DFT results

We ran MACE-MPA-0+D3(BJ) (machine-learned potential) on HfSn2S3Se3 [R3] and found that its ΔEf is -0.78 eV/atom.
When Sn4Se7S [R3m] is calculated with r²SCAN+rVV10, the ΔEf is -0.45 eV/atom.
We ran r2SCAN on CsYSe2 [R3m] and found that its ΔEf is -2.02 eV/atom.
We ran LAK on TaTiW8 [P-1] (remark: doubtful: it includes the strain energy of another functional's geometry) and found that its ΔEf is -0.03 eV/atom.
We ran SevenNet-0 (machine-learned potential) on Ag3H2F [I4/mmm] and found that its ΔEf is -0.07 eV/atom.
We ran LDA on CsHf2N3 [P-3m1] (remark: doubtful: it includes the strain energy of another functional's geometry) and found that its ΔEf is -1.90 eV/atom.
We ran LDA on SnPt2SSe5 [P3m1] (remark: doubtful: it includes the strain energy of another functional's geometry) and found that its ΔEf is -0.38 eV/atom.
When Sc5SbBi4 [Immm] is calculated with PBEsol, the ΔEf is -0.78 eV/atom.
We ran HSE06 on Y3Li2Ag [P4/mmm] and found that its ΔEf is -0.05 eV/atom.
When In3B2As5 [Imm2] is calculated with PET-OMat-S+D3(BJ) (machine-learned potential), the ΔEf is 0.09 eV/atom.
When InGaAl2SbAs3 [Cm] is calculated with r2SCAN, the ΔEf is -0.12 eV/atom.
When MgInNO [Pmc21] is calculated with r²SCAN+rVV10 (remark: doubtful: it includes the strain energy of another functional's geometry), the ΔEf is -1.34 eV/atom.
We ran PET-MAD-S 1.6 (machine-learned potential) on CTiV [P-3m1] (4 + 4 superlattice) and found that its ΔEf is -0.67 eV/atom.
We ran HSE06 on Hf4Mo [I4/m] and found that its ΔEf is 0.01 eV/atom.
We ran r2SCAN on Mn3Pb [P4mm] and found that its ΔEf is 0.13 eV/atom.
When AlBPSb [P3m1] is calculated with PBEsol, the ΔEf is -0.06 eV/atom.
When MgGa2SiP4 [I-42m] is calculated with PBEsol, the ΔEf is -0.40 eV/atom.
We ran WC on MgCd2Se2Te [Cm] (remark: doubtful: it includes the strain energy of another functional's geometry) and found that its ΔEf is -0.68 eV/atom.
When La2PdGa [Amm2] is calculated with SevenNet-l3i5 (machine-learned potential) (remark: doubtful: it relaxed to a cell whose proportions differ from the given one's by over 8%), the ΔEf is -0.72 eV/atom.
When BaCaCdO3 [Cmcm] is calculated with r2SCAN, the ΔEf is -2.24 eV/atom.
We ran AM05 on Al3PSb2 [P3m1] and found that its ΔEf is -0.15 eV/atom.
We ran MACE-MPA-0+D3(BJ) (machine-learned potential) on ZnSc2SnN4 [I-4] and found that its ΔEf is -0.89 eV/atom.
We ran r2SCAN on LaAl [Pm-3m] and found that its ΔEf is -0.39 eV/atom.
When Na2MgZrSe4 [P2/m] is calculated with vdW-DF-cx (remark: doubtful: it includes the strain energy of another functional's geometry), the ΔEf is -1.31 eV/atom.
We ran PET-OMat-S (machine-learned potential) on Sc4Ga3N7 [R-3m] and found that its ΔEf is -1.12 eV/atom.
When W3TiSi8 [P4/mmm] is calculated with r2SCAN, the ΔEf is -0.33 eV/atom.
When Ga2Al3N5 [R3m] is calculated with TPSS (remark: doubtful: it includes the strain energy of another functional's geometry), the ΔEf is -1.08 eV/atom.
When SrPdH4 [Immm] is calculated with HSE06, the ΔEf is -0.47 eV/atom.
When D022 VNi3 [I4/mmm] is calculated with r²SCAN+rVV10, the ΔEf is -0.23 eV/atom.
When NiAl4Sn [P4/mmm] is calculated with TM, the ΔEf is -0.11 eV/atom.
We ran AM05 on CdPb4S2Se3 [Imm2] (remark: doubtful: it includes the strain energy of another functional's geometry) and found that its ΔEf is -0.35 eV/atom.
We ran PBEsol on Mg2GeO4 [Fddd] and found that its ΔEf is -2.29 eV/atom.